{"compound": "amorphous InGaZnO4 of low density (5.53 g/cm³)", "system": "In atom (with a share of the trapped electrons; neighbours O at 2.08, 2.12, 2.13 and 2.22 Å; nearest metal In at 2.88 Å; 3.37 Å from the defect) at interstitial H (charge -1; as a hydroxyl; nearest metals In at 2.5 Å, Ga at 2.5 Å, Ga at 2.6 Å, Zn at 2.6 Å and In at 3.1 Å)", "method": "r²SCAN", "remark": "a learned potential made the glass; metals trap two of the electrons, and in HSE06 such forms are almost never as stable as charge +1; includes a lasting rearrangement of the glass", "gain of s electrons in the atom's sphere (relative to the same atom without the defect)": 0.05}